tetragonal AgZr$_4$ in I4/mmm
functional: EAM (force field)
volume: 22.1 Å³/atom

trigonal Ti$_2$WTa$_2$C$_5$ in P3m1
functional: DFT (PBEsol)
remark: without LO-TO splitting
highest zone-center phonon: 707 cm-1

rhombohedral Ga$_5$In$_2$P$_6$Sb in R3m
functional: DFT (PBEsol)
formation energy: -0.26 eV/atom

tetragonal Fe$_2$BaPAs in I4mm, +1.5% uniaxial strain along [100], other dimensions held
functional: r2SCAN+rVV10
density of states within about 0.2 eV of the Fermi level: 0.550 states/eV per atom
energy relative to the unstrained cell: 2.394 meV/atom
uniaxial stress, positive in tension: 2.764 GPa

tetragonal In$_2$La$_4$CaSrN$_2$ in I4/mmm, +3.6% uniaxial strain along [110], other dimensions held
functional: r2SCAN meta-GGA
calculated band gap: 0.00 eV

tetragonal Ag$_2$ZrSr in P4/mmm
functional: PET-OMat-S (machine-learned potential)
remark: without LO-TO splitting
highest zone-center phonon: 137 cm-1

trigonal ordered Si$_{0.5}$Ge$_{0.5}$ in P$\bar{3}$m1, +1.5% biaxial strain in the (0001) plane
functional: HSE06 hybrid DFT
strain normal to the (0001) plane: -0.393 %

hexagonal AgCaGe in P6$_3$/mmc
functional: r2SCAN meta-GGA
remark: doubtful
density of states within about 0.2 eV of the Fermi level: 0.505 states/eV per atom

orthorhombic AgMgCsSe$_2$ in Cmme, on the lattice of CsMgAgS2
functional: HSE06 hybrid DFT
calculated band gap: 2.98 eV

In2AlBN4 in I-4, +2% uniaxial strain along [110]
functional: PBEsol+D3(BJ)
energy relative to the unstrained cell: 3.381 meV/atom
uniaxial stress, positive in tension: 4.782 GPa

Mo-Ru-Ag-Al compound Mo2Ru4AgAl in R-3m, -3.6% [0001] uniaxial strain
functional: TM
volume: 14.2 Å³/atom

tetragonal ordered GaAs$_{0.5}$Sb$_{0.5}$ in P4/nmm
functional: r2SCAN meta-GGA
calculated band gap: 0.00 eV
observed: GaAs0.5Sb0.5 (alloy, F-43m): band gap = 0.81 eV

cubic Sc$_3$LaS$_4$ in Pm$\bar{3}$m
functional: SevenNet-0 (machine-learned potential)
formation energy: -1.85 eV/atom

tetragonal SnIn$_2$ZnN$_4$ in I$\bar{4}$, +2.25% shear strain between [100] and [001]
functional: PET-OMat-S+D3(BJ) (machine-learned potential)
energy relative to the unstrained cell: 2.052 meV/atom
shear stress: 1.984 GPa

tetragonal In$_5$ZnY in P4/mmm
functional: DFT (PBEsol)
resistivity at 300 K: 20.1 μΩ cm

Sc2TiN2 in Immm
functional: DFT (PBEsol)
longitudinal speed of sound in a polycrystal: 8.424 km/s
transverse speed of sound in a polycrystal: 4.940 km/s
elastic Debye temperature: 699.6 K

Sc2N in R-3m
functional: r2SCAN+rVV10
remark: doubtful: it includes the strain energy of another functional's geometry
energy relative to the P63mc structure: 4.77 meV/atom

tetragonal AgYTe$_2$ in P$\bar{4}$2$_1$m
functional: DFT (PBEsol)
formation energy: -0.91 eV/atom

ScRhZn4 in F-43m, +1.2% uniaxial strain along [001]
functional: SevenNet-0 (machine-learned potential)
volume: 15.4 Å³/atom

SnPb3Cl4I4 in P1
functional: HSE06 hybrid DFT
remark: doubtful: it includes the strain energy of another functional's geometry
energy of mixing from PbClI and SnClI in the C2/m structure: 1.408 meV/atom

orthorhombic Al$_3$CuNi$_2$ in Cmmm
functional: HSE06 hybrid DFT
bulk modulus: 154 GPa

triclinic Bi$_3$In$_4$SbS$_4$ in P1
functional: PET-OMat-S+D3(BJ) (machine-learned potential)
volume: 28.6 Å³/atom

Mg3Mn3Se4Te2 in P3m1, +3% biaxial strain in the (0001) plane
functional: CHGNet 0.3.0+D3(BJ) (machine-learned potential)
remark: not the ground state
energy relative to the unstrained cell: 4.462 meV/atom
mean in-plane stress, positive in tension: 0.910 GPa

trigonal Cs$_3$Br$_2$I in P$\bar{3}$m1
functional: SevenNet-0 (machine-learned potential)
bulk modulus: 11 GPa

tetragonal TiCdBaSe$_4$ in P4/nbm, on the lattice of BaZnTiSe4
functional: r2SCAN meta-GGA
calculated smallest direct gap: 2.097 eV

tetragonal Ni$_3$Ta, -3.6% biaxial strain in the (001) plane, other dimensions held
functional: PET-OMat-S (machine-learned potential)
remark: without LO-TO splitting
highest zone-center phonon: 289 cm-1

hexagonal ZnPd$_2$Zr in P6$_3$/mmc
functional: r2SCAN meta-GGA
calculated band gap: 0.00 eV

hexagonal TiSTe in P$\bar{6}$m2, on the lattice of MoSTe
functional: DFT-LDA
density of states within about 0.2 eV of the Fermi level: 0.933 states/eV per atom

hexagonal V$_2$WC$_2$Si in P6$_3$/mmc
functional: r2SCAN meta-GGA
density of states within about 0.4 eV of the Fermi level: 0.713 states/eV per atom

MoSi2-type AlAu$_2$, -0.5% biaxial strain in the (001) plane
functional: DFT-LDA
density of states within about 0.2 eV of the Fermi level: 0.226 states/eV per atom
mean Fermi velocity: 11.87 10⁵ m/s
energy relative to the unstrained cell: 0.415 meV/atom
mean in-plane stress, positive in tension: -0.793 GPa

CaLaSi2 in Amm2
functional: TM
density of states within about 0.2 eV of the Fermi level: 0.626 states/eV per atom
mean Fermi velocity: 3.044 10⁵ m/s

tetragonal Sn$_2$ZrHfAs$_2$ in P4mm
functional: DFT (PBEsol)
formation energy: -0.55 eV/atom